According to PBEsol, the (010) surface of In2Sn [C2/m] (6.7 Å film) has a surface energy of 0.45 J/m2.

According to PBE, a (11-20)-oriented AlGaP2 surface [#160] (7.8 Å slab) has a surface energy of 0.81 J/m2.

According to LDA, a (010)-oriented AgK2S4Ta surface [#70] (10.1 Å slab) (remark: doubtful: it includes the strain energy of another functional's geometry) has a surface energy of 0.29 J/m2.

At the PBEsol level, a (100)-oriented AsTa surface [#109] (8.6 Å slab) shows a surface energy of 2.58 J/m2.

According to PBE, a (10-10)-oriented NZr surface [#194] (5.5 Å slab) (remark: doubtful: it includes the strain energy of another functional's geometry) has a surface energy of 1.43 J/m2.

At the SevenNet-l3i5 (machine-learned potential) level, a (010)-oriented Al2AsGaP2 surface [#44] (11.7 Å slab) shows a surface energy of 0.94 J/m2.

According to SevenNet-l3i5 (machine-learned potential), a (101)-oriented Ca3Cl2Cu2O4 surface [#139] (7.6 Å slab) has a surface energy of 0.71 J/m2.

According to PET-OMAD-S (machine-learned potential), a (0001)-oriented Hf3Sc surface [#194] (7.6 Å slab) has a surface energy of 1.62 J/m2.

At the PBE level, a (10-11)-oriented O6TeY2 surface [#148] (14.7 Å slab) (remark: doubtful: it includes the strain energy of another functional's geometry) shows a surface energy of 0.72 J/m2.

According to PBEsol, the (001) surface of Ag [Fm-3m] (4.1 Å film) has a surface energy of 1.14 J/m2. When Ag (Fm-3m) is measured, the mean surface energy is 1.14 J/m² (crystal-vapour).

According to PW91, the (110) surface of Fe [Fm-3m] (10.8 Å film) (remark: doubtful) has a surface energy of 3.42 J/m2. When Fe (Im-3m) is measured, the mean surface energy is 2.1 J/m² (generally measured just below the melting point).

According to revPBE, a (110)-oriented Ba2BiIn surface [#38] (3.6 Å slab) (remark: doubtful: it includes the strain energy of another functional's geometry) has a surface energy of 0.32 J/m2.

At the PET-OMAD-S (machine-learned potential) level, a (100)-oriented orthorhombic B2Ru surface (4.3 Å slab) shows a surface energy of 2.90 J/m2.

At the RPBE level, a (110)-oriented NiRu surface [#123] (5.4 Å slab) (remark: doubtful: it includes the strain energy of another functional's geometry) shows a surface energy of 2.40 J/m2.

At the MACE-MPA-0 (machine-learned potential) level, a (010)-oriented Cd2Hg3Te6Zn surface [#8] (13.5 Å slab) shows a surface energy of 0.10 J/m2.

At the r2SCAN level, the (11-20) surface of Al4P3Sb [R3m] (4.0 Å film) (remark: doubtful: it includes the strain energy of another functional's geometry) shows a surface energy of 0.65 J/m2.

At the PET-OMat-S (machine-learned potential) level, the (001) surface of orthorhombic NiGe [Pnma] (8.8 Å film) shows a surface energy of 1.24 J/m2.

At the revPBE+D3 level, a (10-10)-oriented 2H-SZn surface (9.7 Å slab) shows a surface energy of 0.76 J/m2.

According to PBE, a (010)-oriented monoclinic HNaO surface [#11] (8.4 Å slab) (remark: doubtful: it includes the strain energy of another functional's geometry) has a surface energy of 0.43 J/m2.

According to SevenNet-l3i5 (machine-learned potential), a (010)-oriented AlMo3 surface [#71] (4.4 Å slab) has a surface energy of 2.12 J/m2.

According to rSCAN, a (100)-oriented BrSbSr surface [#43] (6.2 Å slab) (remark: doubtful: it includes the strain energy of another functional's geometry) has a surface energy of -0.36 J/m2.

According to rSCAN, a (110)-oriented tetragonal BLiO2 surface (7.4 Å slab) (remark: doubtful: it includes the strain energy of another functional's geometry) has a surface energy of 0.92 J/m2.

According to MACE-MPA-0 (machine-learned potential), a (110)-oriented monoclinic C5Nb6 surface (13.5 Å slab) has a surface energy of 2.26 J/m2.

According to revPBE, the (010) surface of YSc2AlN4 [Cm] (7.9 Å film) (remark: doubtful: it includes the strain energy of another functional's geometry) has a surface energy of 2.41 J/m2.

According to LDA, the (001) surface of Sc2GaN3 [I4/mmm] (6.6 Å film) (remark: doubtful: it includes the strain energy of another functional's geometry) has a surface energy of 1.27 J/m2.

According to PET-OMAD-S (machine-learned potential), the (100) surface of CaBe2Ge2 [P4/nmm] (12.1 Å film) has a surface energy of 0.97 J/m2.

At the LDA level, a (100)-oriented AuCa3 surface [#62] (7.8 Å slab) (remark: doubtful: it includes the strain energy of another functional's geometry) shows a surface energy of 0.63 J/m2.

According to r²SCAN+SOC, a (110)-oriented N2NbV surface [#36] (7.9 Å slab) (remark: doubtful: it includes the strain energy of another functional's geometry) has a surface energy of 3.16 J/m2.

At the PBEsol level, a (11-20)-oriented CdHgTe3Zn surface [#156] (6.7 Å slab) shows a surface energy of 0.25 J/m2.

According to PBE, a (010)-oriented AlAs2Ga2P surface [#44] (6.0 Å slab) has a surface energy of 0.70 J/m2.

According to PET-OMat-S (machine-learned potential), the (100) surface of ScVGe2 [Pmn21] (5.6 Å film) has a surface energy of 1.10 J/m2.

According to PBEsol, a (001)-oriented In surface [#64] (5.1 Å slab) has a surface energy of 0.52 J/m2. Experimentally, In (I4/mmm) has a mean surface energy of 0.674 J/m² (high temperature, near melting point).